compound	symmetry	system	method	phonon-induced electrical resistivity parallel to the basal plane at 300 K [uOhm cm]	c-axis resistivity due to electron-phonon scattering at 300 K [uOhm cm]	total EPC strength λ	electron mean free path (EMFP) at 300 K [nm]
LaAu$_{2}$ZnAl$_{2}$	P$\bar{3}$m1	at the lattice parameters of LaAu$_{2}$ZnGa$_{2}$	DFT (PBEsol)	28.86	80.75	0.934	4.194